HISS predicts that an O vacancy with added SH near the interface of amorphous HfO2 on amorphous In2O3 (0.6 Å into the amorphous In2O3 from interface 1) (remark: one site in one model; the glass itself may hold the carrier; the passivant doesn't stay bonded at the defect; includes a wider rearrangement of the stack; the same calculation in HSE06 missed its lab check) has an ε(+3/+1) − E_VBM, a-In₂O₃ of 2.29 eV.